DFT results

At the CCSD(T) at the basis limit level, free F3Si-OCH3 shows a silicon–oxygen bond energy of 5.572 eV, a ΔE_rxn with atomic F of -1.609 eV and an energy change on reaction with one CF radical of -3.249 eV.
At the CCSD(T) at the basis limit level, free F3Si-OSiH3 shows a silicon–oxygen bond energy of 6.398 eV, a ΔE_rxn with atomic F of -0.783 eV and an energy change on reaction with one CF radical of -1.659 eV.